DFT results

adsorbed Ge$_{2}$H$_{6}$ on alpha-cristobalite SiO$_{2}$(101), 4.9 single SiOH/nm², 0.61 intact molecules per nm² by r2SCAN+rVV10 → shortest nonbonded distance from Ge of the adsorbed species to O of the substrate surface 3.43 Å, largest Δr(Ge–H) upon adsorption 0.003 Å, largest change in Ge-Ge bond length on adsorption 0.002 Å